Calculated properties

Cs2Y2MgZnSe6 (Amm2) by optB88-vdW (remark: doubtful: it includes the strain energy of another functional's geometry) => mixing enthalpy with respect to Cmcm CsYZnSe3 and Cmcm CsYMgSe3 0.364 meV per atom